{"formula": "reaction TiF* + H* → Ti* + HF* on Si-terminated C54-TiSi2(111)", "xc": "harmonic transition-state theory on rev-vdW-DF2", "remark": "this method missed its lab check on barriers; the saddle is only one stage's, and another may be higher; DFT didn't follow the whole path; the saddle is mainly another motion than the bond's breaking", "log10 of the forward rate constant in s⁻¹ at 200 °C, per site at unit coverages": -9.8, "log10 of the forward rate constant in s⁻¹ at 300 °C, per site at unit coverages": -5.5, "log10 of the forward rate constant in s⁻¹ at 400 °C, per site at unit coverages": -2.5, "log10(k_rev/s⁻¹) at 300 °C, per site at unit coverages": 13.0}
{"formula": "low-k organosilicate glass (SiCOH) with a 1:1 CH3:Si ratio (Si₂₂C₂₂O₃₃H₆₆ supercell)", "case": "reaction Si-O + H2O → Si-OH + H-O of one molecule with one Si-O bond, at one 1.62 Å bond picked as typical, with the attacked Si bonded to 3 O and 1 C, and the leaving O to 2 Si at an angle of 168° to the bond, at the transition state", "xc": "r²SCAN+rVV10", "remark": "the glass is a bond-switching model", "imaginary frequency ω_i of the unstable mode in an otherwise rigid glass [1/cm]": 523, "Si···O separation of the attacked centre and the leaving atom [Å]": 2.11, "distance from the molecule-derived O to the attacked Si site [Å]": 1.77, "distance between the attacking molecule's oxygen and the transferring hydrogen [Å]": 1.08, "distance between the leaving O and the transferred H [Å]": 1.37}
{"formula": "reaction Hf(N(CH3)2)(NH2)* → Hf(N(CH3)2)(NH)* + H* on Hf/N-terminated HfN(100)", "xc": "optB88-vdW//rev-vdW-DF2", "remark": "the same calculation in rev-vdW-DF2 missed its lab check; the program warned about an electronic state; the barrier may be too low, as DFT didn't follow the whole path", "forward barrier E_a,fwd, referenced to the adsorbed reactant [eV]": 0.85}
{"formula": "pristine Ir(111)", "case": "surface Ir atom (bonded to 9 Ir, and to O of the adsorbate; level with the adsorbate-free surface's top heavy atom) beside intact adsorbed N2O, coverage 0.98 per nm²", "xc": "RPBE ΔSCF on r²SCAN+rVV10 geometries", "remark": "at best metastable, as a reacted form is lower", "Ir 4f7/2 core-electron binding energy (CEBE) from E_F on a scale anchored to one measured line [eV]": 60.74, "ΔBE(Ir 4f7/2) vs. the substrate peak [eV]": -0.06}
{"formula": "rutile tin dioxide", "case": "manganese atom occupying a tin lattice site (Mn(Sn)), in its lowest form at each charge", "xc": "HSE", "remark": "the supercell may bias an open shell's anisotropy; not checked against measurements", "E_f(strained) − E_f(unstrained) for q = +1 at E_F = E_VBM, hydrostatic ΔV/V_0 = -1.5% [meV]": -147, "E_f(strained) − E_f(unstrained) for q = +1 at E_F = E_VBM, hydrostatic ΔV/V_0 = +1.5% [meV]": 136, "strain-induced shift in formation energy under -2% in-plane biaxial strain on (001), q = +1, E_F = E_VBM [meV]": -237, "strain-induced shift in formation energy under +2% in-plane biaxial strain on (001), q = +1, E_F = E_VBM [meV]": 176, "change in defect formation energy at -1% strain under uniaxial stress along [100], charge state +1, Fermi level at the VBM [meV]": -25, "change in defect formation energy at +1% strain under uniaxial stress along [100], charge state +1, Fermi level at the VBM [meV]": 19}
{"formula": "antiparallel-stacked PtSe₂ bilayer (interlayer sliding, AbC AcB → AbC BaC)", "case": "under a vertical pressure of 8 GPa, sites lettered from the bottom, anions in capitals", "xc": "LDA", "remark": "not checked against measurements", "lattice constant a (taken from the isolated layer and kept fixed) [Å]": 3.679, "change in electrostatic potential difference across the slab (vacuum above minus vacuum below) [mV]": -304.8, "2D switchable OOP polarization (half the absolute change in dipole moment per area) [pC/m]": 1.350, "barrier to relative in-plane translation of the layers [meV per unit cell]": 102.70, "areal sliding energy barrier [meV/Å²]": 8.764, "interlayer shear strength [MPa]": 2037}
{"formula": "dissociation of adsorbed AlH₂(Me-amd) into adsorbed AlH₂ and adsorbed Me-amd on Cu(111)", "case": "Me-amd: N,N'-dimethylacetamidinate", "xc": "harmonic transition-state theory on optB88-vdW//rev-vdW-DF2", "remark": "the same calculation in rev-vdW-DF2 missed its lab check on barriers; DFT didn't follow the whole path; a reactant or product has no intact minimum", "log10(k_rev/s⁻¹) at 300 °C, per site at unit coverages": 11.8}
{"formula": "rock-salt GaN with 12.5% of the cations replaced by Be and 4.17% of the N atoms removed for charge neutrality", "case": "stress-free, one quasi-random Ga42Be6N46 cell", "xc": "LDA", "remark": "the same calculation in r2SCAN+rVV10 missed its lab check", "ΔE vs. wurtzite (B4) [meV per formula unit]": 773.2}